Formula & Symmetry & Case & Method & Work function [eV] \\
\hline
hexagonal ZrNiAl & P-62m, no. 189 & (10-10) face, 17.9 Å film & GGA-PBE & 3.69 \\